Relaxed structures from a DFT study of interstitial C near the interface of SiO2 on the polar faces of 4H-SiC (model 3)

They can include metastable forms and reference structures, such as a clean host or a free molecule. Learned potentials proposed many of the starting structures, and made any amorphous part.

A periodic cell (C92H8O62Si119, charge -1, net moment 1 μB), relaxed in r2SCAN:
281
Lattice="11.0972 0 0 -0.4268 11.089 0 -0.2774 0.1456 26.3739" pbc="T T T"
C 4.127 4.496 0.596
C 3.279 7.485 0.591
C 0.039 0.055 0.736
C 8.034 0.79 0.664
C 5.033 1.528 0.69
C 1.961 2.186 0.742
C 10.133 3.014 0.719
C 7.139 3.765 0.671
C 1.159 5.223 0.736
C 5.512 9.646 0.67
C 9.303 5.97 0.781
C 6.317 6.711 0.75
C 0.337 8.175 0.782
C 8.513 8.983 0.81
C 2.417 10.412 0.829
Si 3.719 2.753 1.229
Si 9.775 1.266 1.269
Si 6.741 2.029 1.305
Si 0.73 3.5 1.33
Si 8.854 4.245 1.315
Si 5.854 4.983 1.298
Si 2.87 5.739 1.263
Si 8.034 7.205 1.337
Si 5.018 7.942 1.299
Si 4.191 10.887 1.276
Si -0.1 6.458 1.361
Si 2.032 8.66 1.37
Si 10.233 9.447 1.399
Si 7.178 10.186 1.363
Si 1.627 0.546 1.611
C 9.735 1.279 3.192
C 6.732 2.024 3.191
C 3.726 2.763 3.156
C 0.752 3.5 3.221
C 8.861 4.239 3.207
C 5.864 4.982 3.185
C 2.89 5.731 3.171
C -0.091 6.461 3.243
C 8.023 7.218 3.219
C 5.016 7.943 3.191
C 7.171 10.166 3.232
C 4.173 10.89 3.188
C 2.044 8.669 3.253
C 10.182 9.428 3.273
C 1.618 0.546 3.399
Si 6.305 0.3 3.845
Si 8.445 2.511 3.834
Si 5.441 3.258 3.816
Si 2.463 4.003 3.826
Si 7.583 5.477 3.833
Si 4.589 6.217 3.829
Si 6.731 8.434 3.843
Si 3.348 1.05 3.881
Si 0.317 1.795 3.904
Si 10.572 4.738 3.859
Si 1.616 6.946 3.869
Si 9.733 7.698 3.876
Si 3.748 9.172 3.857
Si 0.772 9.89 3.942
Si 8.886 10.655 3.87
C 6.306 0.297 5.734
C 8.443 2.514 5.73
C 5.447 3.258 5.711
C 2.469 4.003 5.727
C 10.582 4.742 5.75
C 7.587 5.477 5.724
C 4.594 6.219 5.721
C 6.733 8.431 5.73
C 3.747 9.178 5.748
C 3.334 1.047 5.763
C 0.328 1.791 5.781
C 1.62 6.954 5.758
C 9.73 7.697 5.763
C 0.767 9.906 5.81
C 8.878 10.651 5.758
Si 5.875 4.986 6.347
Si 1.618 0.557 6.412
Si 9.721 1.288 6.388
Si 6.728 2.025 6.351
Si 3.746 2.774 6.371
Si 0.767 3.516 6.392
Si 8.873 4.245 6.359
Si 2.895 5.723 6.381
Si -0.085 6.467 6.395
Si 8.018 7.202 6.367
Si 5.025 7.941 6.365
Si 2.047 8.676 6.41
Si 10.152 9.417 6.416
Si 7.165 10.152 6.368
Si 4.176 10.898 6.386
C 6.724 2.023 8.228
C 3.737 2.771 8.245
C 8.884 4.25 8.235
C 5.875 4.987 8.224
C 8.025 7.205 8.243
C 5.026 7.943 8.241
C 7.167 10.146 8.248
C 1.613 0.558 8.303
C 9.725 1.285 8.259
C 0.773 3.514 8.276
C 2.894 5.728 8.266
C -0.077 6.476 8.28
C 2.042 8.684 8.288
C 10.155 9.421 8.301
C 4.166 10.899 8.264
Si 7.168 3.756 8.837
Si 10.997 0.059 8.94
Si 8.013 0.789 8.861
Si 5.005 1.543 8.886
Si 2.049 2.286 8.94
Si 10.161 3.009 8.89
Si 4.166 4.483 8.889
Si 1.19 5.236 8.933
Si 9.311 5.981 8.889
Si 6.317 6.716 8.862
Si 3.322 7.457 8.91
Si 8.451 8.918 8.92
Si 5.453 9.669 8.881
Si 2.462 10.404 8.936
Si 0.344 8.196 8.958
C 8.002 0.782 10.724
C 7.178 3.758 10.694
C 6.325 6.719 10.733
C -0.112 0.066 10.844
C 4.989 1.546 10.771
C 10.167 2.999 10.767
C 4.16 4.479 10.763
C 1.188 5.234 10.831
C 9.329 5.987 10.765
C 3.324 7.467 10.786
C 8.457 8.91 10.825
C 5.451 9.675 10.756
C 2.454 10.407 10.831
C 2.05 2.285 10.851
C 0.349 8.209 10.873
Si 6.72 2.033 11.29
Si 8.896 4.253 11.324
Si 5.882 4.983 11.297
Si 9.665 1.298 11.421
Si 2.907 5.743 11.436
Si 8.029 7.159 11.433
Si 5.039 7.945 11.37
Si 7.16 10.154 11.38
Si 4.169 10.901 11.409
Si 1.604 0.559 11.472
Si 3.75 2.791 11.518
Si 0.762 3.508 11.475
Si -0.069 6.48 11.493
Si 2.064 8.684 11.535
Si 10.153 9.433 11.518
C 6.703 2.02 13.098
C 8.928 4.261 13.146
C 5.881 4.985 13.107
C 2.999 5.99 13.229
C 5.09 7.959 13.23
C 7.148 10.143 13.248
C 9.575 1.291 13.323
C 4.191 10.888 13.296
C 1.577 0.586 13.359
C 0.687 3.448 13.367
C -0.071 6.493 13.386
C 8.026 7.12 13.352
C 3.775 2.752 13.536
C 2.072 8.749 13.475
C 10.14 9.458 13.466
Si 6.322 0.353 13.773
Si 4.716 6.231 13.784
Si 6.771 8.397 13.826
Si 0.169 1.747 13.88
Si 8.278 2.666 13.855
Si 5.633 3.32 13.916
Si 10.549 4.761 13.919
Si 7.55 5.27 13.876
Si 3.342 0.98 13.978
Si 9.713 7.676 14.008
Si 3.854 9.162 13.969
Si 8.773 10.666 13.987
Si 0.786 9.974 14.069
Si 1.625 6.998 14.184
Si 2.292 3.633 14.37
C 2.398 5.37 14.441
C 7.168 3.743 15.114
O 6.444 0.573 15.394
O 4.964 6.043 15.406
O -0.136 1.71 15.489
O 10.237 4.79 15.549
H 9.67 7.654 15.49
O 6.751 8.32 15.455
O 3.329 0.738 15.609
O 4.247 9.123 15.603
O 8.454 10.686 15.625
O 0.895 10.178 15.72
O 1.532 7.529 15.82
O 1.957 3.129 15.912
H 7.19 3.741 16.199
Si 7.116 11.116 16.446
Si 5.585 8.761 16.486
Si 1.866 11.111 16.632
Si 0.756 2.345 16.668
Si 4.739 6.096 16.993
Si 10.54 4.805 17.129
Si 1.808 6.789 17.222
O 3.195 5.992 17.342
O 6.307 9.976 17.291
O 1.404 1.114 17.473
O 7.926 1.21 17.467
O 0.714 5.67 17.521
O 5.303 7.537 17.507
O -0.195 3.282 17.585
O 5.455 4.861 17.749
O 2.697 10.416 17.825
O 9.365 5.51 18.013
O 1.793 7.747 18.539
Si 7.59 1.683 18.949
O 6.998 3.185 18.978
Si 5.674 4.102 19.152
Si 2.557 10.485 19.433
Si 9.61 6.241 19.453
O 10.467 7.631 19.487
O 4.432 3.152 19.586
O 6.533 0.681 19.685
O 8.974 1.654 19.796
Si 0.875 8.183 19.789
O 3.824 9.598 19.943
O 1.141 9.794 19.89
O 3.052 0.91 20.041
O 8.145 6.618 20.005
O 5.918 5.206 20.311
O 10.401 5.134 20.361
O 5.871 7.854 20.549
Si 3.828 2.162 20.728
Si 6.741 6.513 20.782
Si 4.764 8.919 21.062
Si 6.267 0.594 21.292
O 1.293 7.611 21.26
Si 9.03 1.698 21.402
O 5.01 1.538 21.65
O 2.911 3.039 21.73
Si 10.352 4.481 21.834
O 5.573 10.155 21.76
O 9.397 3.183 21.884
O 10.111 0.658 21.996
O 7.585 1.227 21.993
O 2.789 5.692 22.105
O 3.79 8.123 22.071
Si 2.448 7.264 22.334
O 7.089 6.318 22.36
O 0.693 4.125 22.455
Si 2.298 4.237 22.619
O 9.656 5.574 22.78
O 8.741 9.635 23.25
Si 8.252 5.981 23.42
Si 9.499 11.058 23.437
O 2.005 7.581 23.898
O -0.127 11.027 24.105
O 2.725 4.169 24.199
O 8.642 7.274 24.288
Si 8.051 8.741 24.412
O 9.028 0.829 24.461
O 7.796 4.894 24.499
O 6.444 8.623 24.509
O 5.295 4.144 24.601
O 7.137 2.426 24.659
O 3.956 9.11 24.69
O 5.956 11.105 24.663
O 4.082 6.404 24.756
Si 3.925 4.82 25.103
Si 3.172 7.727 25.067
Si 7.592 0.99 25.188
Si 6.768 3.876 25.195
Si 5.382 9.676 25.191
Si 0.823 0.395 25.556
O 1.365 1.969 25.694
O 8.542 9.431 25.781
O 1.747 10.55 25.777
H 4.763 1.657 25.965
H 9.89 3.184 25.995
H 0.829 5.363 26.011
H 6.057 6.856 26.029
H 9.061 6.129 26.066
H 0.061 8.332 26.058

A periodic cell (C92H8O62Si119, charge -2), relaxed in r2SCAN:
281
Lattice="11.0972 0 0 -0.4268 11.089 0 -0.2774 0.1456 26.3739" pbc="T T T"
C 4.12 4.491 0.592
C 3.271 7.48 0.58
C 0.031 0.049 0.729
C 8.027 0.785 0.658
C 5.025 1.521 0.682
C 1.954 2.18 0.733
C 10.124 3.008 0.712
C 7.131 3.759 0.666
C 1.15 5.217 0.726
C 6.309 6.705 0.742
C 5.506 9.641 0.663
C 9.294 5.962 0.777
C 0.328 8.169 0.774
C 8.505 8.981 0.805
C 2.41 10.406 0.821
Si 3.711 2.747 1.224
Si 9.766 1.26 1.266
Si 6.732 2.022 1.303
Si 0.721 3.493 1.324
Si 8.845 4.238 1.314
Si 5.847 4.978 1.296
Si 2.861 5.733 1.256
Si 8.026 7.2 1.33
Si 5.01 7.937 1.293
Si 4.184 10.88 1.271
Si -0.109 6.452 1.357
Si 2.023 8.654 1.363
Si 10.224 9.442 1.395
Si 7.17 10.181 1.362
Si 1.62 0.54 1.604
C 3.717 2.754 3.146
C 9.724 1.271 3.184
C 6.722 2.016 3.185
C 0.741 3.493 3.21
C 8.85 4.231 3.2
C 5.855 4.975 3.178
C 2.879 5.725 3.159
C -0.103 6.455 3.233
C 8.012 7.212 3.209
C 5.006 7.937 3.181
C 2.034 8.662 3.243
C 7.16 10.16 3.227
C 4.164 10.883 3.179
C 10.171 9.422 3.265
C 1.608 0.538 3.388
Si 6.295 0.293 3.845
Si 8.434 2.504 3.834
Si 5.431 3.25 3.812
Si 2.453 3.995 3.818
Si 7.574 5.471 3.83
Si 4.579 6.21 3.822
Si 6.721 8.428 3.84
Si 3.337 1.04 3.876
Si 0.306 1.786 3.898
Si 10.56 4.731 3.854
Si 1.605 6.939 3.862
Si 9.72 7.692 3.871
Si 3.738 9.164 3.853
Si 0.76 9.883 3.936
Si 8.874 10.648 3.87
C 6.294 0.289 5.731
C 8.431 2.506 5.725
C 5.436 3.25 5.702
C 2.456 3.992 5.71
C 10.568 4.733 5.739
C 7.577 5.471 5.716
C 4.584 6.212 5.707
C 1.605 6.947 5.743
C 6.721 8.424 5.722
C 3.735 9.169 5.738
C 3.322 1.034 5.753
C 0.315 1.778 5.768
C 9.712 7.692 5.752
C 0.752 9.898 5.799
C 8.864 10.643 5.755
Si 5.865 4.98 6.342
Si 1.605 0.546 6.41
Si 9.709 1.28 6.389
Si 6.716 2.018 6.354
Si 3.733 2.762 6.361
Si 0.753 3.502 6.378
Si 8.861 4.238 6.361
Si 2.882 5.715 6.367
Si -0.103 6.463 6.384
Si 8.003 7.195 6.37
Si 5.016 7.933 6.361
Si 2.031 8.668 6.402
Si 10.138 9.409 6.417
Si 7.151 10.143 6.374
Si 4.164 10.887 6.388
C 6.711 2.016 8.226
C 3.723 2.754 8.224
C 0.755 3.496 8.248
C 8.869 4.243 8.233
C 5.865 4.981 8.209
C 2.878 5.718 8.238
C 8.006 7.197 8.245
C 5.017 7.934 8.227
C 1.599 0.547 8.296
C 9.712 1.277 8.256
C -0.102 6.474 8.255
C 2.023 8.678 8.27
C 10.141 9.411 8.299
C 7.151 10.136 8.251
C 4.154 10.884 8.261
Si 7.151 3.752 8.846
Si 10.984 0.05 8.942
Si 8 0.78 8.866
Si 4.991 1.531 8.886
Si 2.034 2.278 8.931
Si 10.147 3.002 8.893
Si 4.157 4.467 8.859
Si 1.158 5.223 8.889
Si 9.295 5.976 8.895
Si 6.296 6.706 8.876
Si 3.31 7.455 8.887
Si 8.437 8.908 8.93
Si 5.438 9.65 8.896
Si 2.449 10.392 8.937
Si 0.332 8.185 8.957
C 7.991 0.772 10.724
C 7.155 3.758 10.701
C 4.151 4.45 10.707
C 1.139 5.216 10.741
C 6.299 6.707 10.749
C 3.307 7.46 10.735
C 4.976 1.532 10.763
C 2.033 2.279 10.838
C 10.151 2.994 10.769
C 9.311 5.983 10.771
C 8.444 8.898 10.832
C 5.435 9.646 10.773
C 2.442 10.391 10.828
C 10.546 11.144 10.842
C 0.34 8.196 10.873
Si 6.706 2.026 11.288
Si 8.874 4.25 11.336
Si 5.835 4.978 11.323
Si 2.869 5.702 11.319
Si 9.657 1.294 11.426
Si 4.996 7.904 11.423
Si 7.145 10.141 11.389
Si 4.158 10.886 11.414
Si 1.596 0.549 11.466
Si 3.735 2.79 11.505
Si 0.757 3.523 11.462
Si -0.068 6.459 11.487
Si 8.005 7.148 11.454
Si 2.065 8.652 11.537
Si 10.144 9.42 11.526
C 2.924 5.998 12.999
C 6.698 2.01 13.091
C 5.801 4.976 13.13
C 8.894 4.269 13.159
C 1.576 0.579 13.349
C 9.593 1.305 13.326
C 5.041 7.921 13.298
C 7.144 10.137 13.251
C 4.181 10.892 13.3
C 0.722 3.51 13.366
C -0.056 6.47 13.392
C 8.004 7.113 13.374
C 3.759 2.763 13.501
C 2.086 8.734 13.486
C 10.14 9.447 13.477
Si 6.316 0.349 13.767
Si 0.204 1.783 13.869
Si 8.265 2.663 13.859
Si 5.61 3.307 13.906
Si 10.528 4.764 13.916
Si 7.479 5.266 13.897
Si 4.543 6.15 13.926
Si 6.735 8.386 13.856
Si 3.333 1.006 13.956
Si 9.714 7.656 14.019
Si 3.857 9.164 13.995
Si 8.776 10.672 13.988
Si 1.691 6.947 14.135
Si 0.795 9.962 14.076
Si 2.36 3.806 14.342
C 2.83 5.514 14.484
C 7.146 3.718 15.117
O 6.437 0.582 15.387
O -0.075 1.734 15.48
O 5.331 6.125 15.479
H 9.666 7.637 15.499
O 6.78 8.44 15.485
O 3.339 0.787 15.592
O 10.272 4.807 15.559
O 4.243 9.156 15.642
O 8.464 10.738 15.63
O 0.926 10.194 15.728
O 1.388 7.465 15.792
O 1.974 3.249 15.882
H 7.158 3.724 16.202
Si 7.117 11.156 16.442
Si 5.597 8.82 16.519
Si 0.817 2.405 16.638
Si 1.895 11.149 16.617
Si 4.848 6.171 17
Si 10.598 4.814 17.133
O 3.274 6.088 17.236
Si 1.833 6.787 17.173
O 6.308 10.047 17.326
O 1.47 1.179 17.456
O 7.916 1.268 17.455
O -0.169 3.283 17.581
O 0.804 5.619 17.568
O 5.344 7.622 17.58
O 5.478 4.936 17.845
O 2.724 10.451 17.817
O 9.422 5.53 18.012
O 1.812 7.754 18.499
Si 7.594 1.707 18.947
O 7.012 3.211 19.029
Si 5.691 4.132 19.207
Si 2.58 10.496 19.419
Si 9.637 6.253 19.451
O 10.489 7.645 19.489
O 4.446 3.172 19.621
O 6.538 0.702 19.686
O 8.982 1.651 19.792
Si 0.908 8.185 19.754
O 3.841 9.603 19.938
O 1.167 9.797 19.874
O 8.164 6.613 20.001
O 3.072 0.913 20.052
O 5.945 5.2 20.403
O 10.415 5.153 20.381
O 5.901 7.864 20.549
Si 3.842 2.164 20.741
Si 6.771 6.528 20.798
Si 4.785 8.923 21.05
O 1.331 7.609 21.228
Si 6.278 0.601 21.29
Si 9.038 1.7 21.394
O 5.023 1.54 21.668
O 2.916 3.026 21.75
Si 10.361 4.483 21.842
O 5.587 10.16 21.755
O 9.406 3.184 21.881
O 10.117 0.657 21.992
O 7.598 1.229 21.995
O 2.802 5.683 22.102
O 3.817 8.115 22.06
Si 2.471 7.261 22.313
O 7.134 6.377 22.378
O 0.701 4.118 22.459
Si 2.304 4.233 22.622
O 9.676 5.561 22.816
O 8.739 9.63 23.245
Si 8.274 5.993 23.441
Si 9.496 11.054 23.43
O 2.016 7.579 23.876
O -0.131 11.018 24.099
O 2.719 4.171 24.205
O 8.67 7.279 24.318
Si 8.055 8.74 24.413
O 9.026 0.826 24.454
O 7.782 4.905 24.502
O 6.448 8.616 24.506
O 5.289 4.134 24.597
O 7.143 2.426 24.654
O 3.959 9.105 24.681
O 5.957 11.1 24.656
O 4.085 6.4 24.752
Si 3.923 4.816 25.104
Si 3.172 7.723 25.056
Si 7.59 0.987 25.183
Si 6.763 3.873 25.194
Si 5.384 9.671 25.186
Si 0.816 0.388 25.551
O 1.356 1.963 25.684
O 8.531 9.446 25.778
O 1.741 10.545 25.768
H 4.756 1.651 25.957
H 9.879 3.177 25.988
H 0.819 5.357 26.001
H 6.048 6.849 26.022
H 0.05 8.326 26.05
H 9.053 6.118 26.064

A periodic cell (C92H8O62Si119, net moment 2 μB), relaxed in r2SCAN:
281
Lattice="11.0972 0 0 -0.4268 11.089 0 -0.2774 0.1456 26.3739" pbc="T T T"
C 4.13 4.496 0.597
C 3.286 7.483 0.597
C 0.044 0.054 0.733
C 8.038 0.789 0.662
C 5.037 1.526 0.689
C 1.966 2.185 0.74
C 10.138 3.013 0.716
C 7.141 3.764 0.669
C 1.164 5.222 0.735
C 6.321 6.71 0.749
C 5.516 9.646 0.67
C 9.307 5.968 0.778
C 0.342 8.174 0.78
C 8.517 8.983 0.808
C 2.421 10.411 0.827
Si 3.723 2.752 1.225
Si 9.779 1.265 1.263
Si 6.745 2.027 1.301
Si 0.734 3.499 1.324
Si 8.858 4.243 1.308
Si 5.858 4.982 1.294
Si 2.875 5.737 1.262
Si 8.039 7.205 1.33
Si 5.024 7.942 1.298
Si 4.196 10.886 1.271
Si -0.095 6.457 1.356
Si 2.037 8.659 1.367
Si 10.237 9.447 1.393
Si 7.182 10.185 1.359
Si 1.631 0.545 1.606
C 9.74 1.277 3.19
C 6.737 2.021 3.19
C 3.732 2.76 3.155
C 0.757 3.499 3.219
C 8.866 4.237 3.204
C 5.87 4.981 3.184
C 2.895 5.729 3.172
C -0.086 6.46 3.24
C 8.029 7.217 3.216
C 5.022 7.942 3.192
C 7.176 10.165 3.231
C 4.178 10.889 3.187
C 2.049 8.668 3.253
C 10.187 9.427 3.271
C 1.623 0.545 3.397
Si 6.31 0.298 3.84
Si 8.45 2.51 3.828
Si 5.447 3.255 3.809
Si 2.469 4 3.82
Si 7.59 5.476 3.825
Si 4.595 6.215 3.822
Si 6.737 8.433 3.837
Si 3.353 1.047 3.874
Si 0.322 1.794 3.898
Si 10.577 4.737 3.851
Si 1.621 6.944 3.862
Si 9.738 7.697 3.868
Si 3.753 9.171 3.852
Si 0.776 9.889 3.935
Si 8.891 10.654 3.864
C 6.311 0.294 5.734
C 8.449 2.512 5.729
C 5.454 3.255 5.708
C 2.476 3.999 5.724
C 10.588 4.739 5.747
C 7.596 5.476 5.72
C 4.601 6.217 5.719
C 6.74 8.429 5.729
C 3.752 9.176 5.747
C 3.34 1.043 5.761
C 0.334 1.788 5.78
C 1.625 6.952 5.756
C 9.736 7.696 5.761
C 0.772 9.905 5.808
C 8.883 10.649 5.758
Si 6.734 2.022 6.344
Si 5.885 4.984 6.333
Si 1.624 0.554 6.405
Si 9.727 1.286 6.381
Si 3.753 2.769 6.359
Si 0.773 3.513 6.382
Si 8.881 4.243 6.351
Si 2.901 5.721 6.367
Si -0.08 6.465 6.384
Si 8.025 7.2 6.358
Si 5.032 7.94 6.355
Si 2.051 8.675 6.399
Si 10.157 9.416 6.408
Si 7.17 10.15 6.362
Si 4.182 10.896 6.381
C 6.73 2.018 8.228
C 3.745 2.764 8.239
C 8.894 4.247 8.233
C 5.889 4.984 8.214
C 8.033 7.203 8.242
C 5.033 7.942 8.237
C 7.173 10.144 8.249
C 1.621 0.556 8.306
C 9.732 1.283 8.259
C 0.781 3.512 8.274
C 2.902 5.725 8.261
C -0.074 6.475 8.277
C 2.044 8.682 8.284
C 10.161 9.419 8.301
C 4.171 10.895 8.267
Si 7.181 3.749 8.825
Si 6.324 6.714 8.849
Si -0.093 0.058 8.934
Si 8.02 0.786 8.857
Si 5.012 1.539 8.883
Si 2.057 2.285 8.931
Si 10.169 3.006 8.883
Si 4.184 4.476 8.855
Si 1.191 5.235 8.913
Si 9.316 5.978 8.882
Si 3.328 7.459 8.885
Si 0.346 8.194 8.948
Si 8.457 8.917 8.914
Si 5.46 9.667 8.877
Si 2.468 10.398 8.932
C 8.01 0.779 10.726
C 7.195 3.747 10.687
C 4.192 4.469 10.73
C 6.331 6.718 10.725
C -0.104 0.065 10.845
C 4.993 1.542 10.779
C 10.179 2.997 10.767
C 1.194 5.24 10.824
C 9.335 5.983 10.77
C 3.33 7.469 10.771
C 8.463 8.909 10.827
C 5.456 9.671 10.761
C 2.458 10.392 10.841
C 2.06 2.287 10.852
C 0.348 8.206 10.876
Si 6.728 2.026 11.29
Si 8.907 4.246 11.32
Si 5.911 4.977 11.272
Si 2.936 5.723 11.321
Si 9.674 1.296 11.419
Si 8.031 7.161 11.424
Si 5.046 7.942 11.361
Si 7.167 10.153 11.379
Si 4.171 10.895 11.414
Si 1.614 0.555 11.463
Si 3.76 2.797 11.51
Si 0.77 3.511 11.464
Si -0.072 6.482 11.489
Si 2.059 8.665 11.523
Si 10.155 9.437 11.515
C 6.708 2.007 13.104
C 8.94 4.247 13.147
C 5.949 4.96 13.082
C 3.2 5.769 13.111
C 5.08 7.947 13.236
C 9.593 1.295 13.328
C 8.007 7.121 13.344
C 7.151 10.142 13.25
C 4.179 10.882 13.31
C 1.599 0.578 13.352
C 0.7 3.475 13.365
C -0.121 6.499 13.404
C 2.073 8.666 13.503
C 10.142 9.461 13.474
C 3.771 2.803 13.556
Si 6.32 0.343 13.782
Si 4.839 6.2 13.783
Si 6.767 8.405 13.828
Si 0.196 1.753 13.871
Si 8.286 2.653 13.86
Si 5.656 3.317 13.92
Si 10.529 4.753 13.929
Si 7.583 5.259 13.881
Si 3.348 1.011 13.988
Si 9.66 7.694 14.012
Si 3.855 9.145 13.992
Si 8.775 10.676 13.996
Si 0.788 9.977 14.077
C 2.441 5.56 14.278
Si 1.425 7.072 14.331
Si 2.28 3.752 14.352
C 7.186 3.741 15.12
O 6.436 0.561 15.4
O 5.016 5.99 15.399
O -0.068 1.719 15.479
H 9.61 7.663 15.491
O 6.74 8.323 15.454
O 3.338 0.793 15.618
O 10.29 4.829 15.569
O 4.231 9.101 15.623
O 8.452 10.699 15.631
O 0.942 10.189 15.72
O 1.933 3.297 15.907
O 1.249 7.456 15.933
H 7.202 3.73 16.206
Si 5.586 8.758 16.502
Si 7.112 11.12 16.461
Si 1.888 11.15 16.642
Si 0.783 2.405 16.658
Si 4.731 6.093 16.982
Si 10.524 4.796 17.169
O 3.161 6.052 17.204
Si 1.739 6.759 17.317
O 6.307 9.971 17.299
O 1.463 1.192 17.459
O 7.909 1.216 17.475
O 5.307 7.521 17.504
O -0.244 3.256 17.573
O 0.73 5.577 17.658
O 5.377 4.849 17.768
O 2.683 10.425 17.836
O 9.345 5.534 18.009
O 1.795 7.713 18.614
Si 7.568 1.69 18.961
O 6.969 3.191 18.966
Si 5.642 4.096 19.171
Si 9.583 6.246 19.468
O 10.448 7.634 19.496
Si 2.541 10.488 19.451
O 4.406 3.145 19.605
O 6.511 0.687 19.692
O 8.952 1.667 19.803
Si 0.844 8.19 19.839
O 3.803 9.593 19.947
O 1.118 9.798 19.89
O 8.116 6.624 20.003
O 3.029 0.908 20.059
O 5.898 5.206 20.318
O 10.37 5.127 20.359
O 5.839 7.849 20.55
Si 3.806 2.158 20.753
Si 6.716 6.516 20.793
Si 4.741 8.917 21.074
Si 6.251 0.592 21.303
O 1.246 7.633 21.312
Si 9.015 1.698 21.411
O 4.993 1.534 21.666
O 2.891 3.04 21.748
Si 10.331 4.48 21.84
O 5.554 10.151 21.764
O 9.373 3.184 21.895
O 10.104 0.66 21.991
O 7.572 1.22 21.999
O 2.756 5.697 22.106
O 3.76 8.126 22.077
O 7.072 6.327 22.367
Si 2.423 7.267 22.361
O 0.671 4.125 22.459
Si 2.276 4.242 22.631
O 9.639 5.583 22.774
O 8.746 9.634 23.248
Si 8.239 5.988 23.424
Si 9.502 11.058 23.435
O 1.995 7.577 23.926
O -0.122 11.031 24.098
O 2.71 4.18 24.208
O 8.639 7.276 24.293
Si 8.053 8.745 24.411
O 9.03 0.827 24.459
O 7.783 4.901 24.5
O 6.447 8.628 24.506
O 5.285 4.131 24.601
O 7.144 2.427 24.657
O 3.957 9.109 24.693
O 5.954 11.109 24.663
O 4.086 6.404 24.756
Si 3.922 4.819 25.103
Si 3.178 7.726 25.077
Si 7.594 0.99 25.184
Si 6.763 3.873 25.193
Si 5.383 9.678 25.189
Si 0.829 0.394 25.55
O 1.371 1.968 25.692
O 8.545 9.435 25.78
O 1.751 10.549 25.776
H 4.767 1.655 25.963
H 9.894 3.182 25.991
H 0.836 5.363 26.009
H 6.06 6.857 26.028
H 9.066 6.129 26.063
H 0.068 8.331 26.056
